Simulation summary

[PBEsol] Ta (space group Im-3m), under a constant hydrostatic pressure of 8 GPa, in tension along [100], other stresses relaxed, stress and strain counted from the hydrostatic state (remark: not checked against measurements): ideal tensile strength (ITS, first local maximum in true stress) = 17.2 GPa, ε_eng at peak tensile stress = 16.7 %
[r²SCAN] GaAs (gallium arsenide) (space group F-43m), pulled along [111] under a steady isostatic pressure of 4 GPa, otherwise free to deform, stress and strain zeroed after pressurization (remark: not checked against measurements): ideal tensile strength (ITS, first local maximum in true stress) = 17.8 GPa, ε_eng at peak tensile stress = 17.5 %
[HSE06 on r2SCAN geometries] GaN (gallium nitride) (space group P63mc), ordered alloy with Be substituting for 1 of 8 Ga atoms, wurtzite-type, uncharged Ga7BeN8 cell in space group P3m1, [0001] tensile loading with all other stresses relaxed to zero (remark: not checked against measurements; earlier instabilities weren't tested): ideal tensile strength (ITS) estimate at the critical strain from r2SCAN = 26.6 GPa
[PBEsol] AuAl2 (space group Fm-3m), fluorite-type structure, in tension along [111], other stresses relaxed (remark: the same calculation in r2SCAN missed its lab check): ideal tensile strength (ITS, first local maximum in true stress) = 15.6 GPa
[RPBE] RuAl (ruthenium aluminide) (space group Pm-3m), pulled along [100] under a steady isostatic pressure of 4 GPa, otherwise free to deform, stress and strain zeroed after pressurization (remark: not checked against measurements): ideal tensile strength (ITS, first local maximum in true stress) = 22.7 GPa, ε_eng at peak tensile stress = 15 %
[r²SCAN] Si (space group Fd-3m), ordered alloy with As on 1 of 32 Si sites, neutral Si31As cell of symmetry I-43m, in tension along [111], other stresses relaxed (remark: not checked against measurements; run without spin, though a magnetic state lies lower at the highest stress; earlier instabilities weren't tested): ideal tensile strength (ITS, first local maximum in true stress) = 18.9 GPa, ε_eng at peak tensile stress = 17.5 %, ideal tensile strength change (σ_alloy − σ_host)/σ_host = -11.6 %
[RPBE] Ru (ruthenium) (space group P63/mmc), tensile loading in the [0001] direction, uniaxial stress state (remark: the same calculation in r2SCAN missed its lab check; in r2SCAN an instability sets in before the peak): ideal tensile strength (ITS, first local maximum in true stress) = 46.8 GPa
[PBEsol] LiNbO3 (space group R3c), LiNbO3-type structure, in tension along [2-1-10], other stresses relaxed (remark: the same calculation in r2SCAN missed its lab check): ideal tensile strength (ITS, first local maximum in true stress) = 9.97 GPa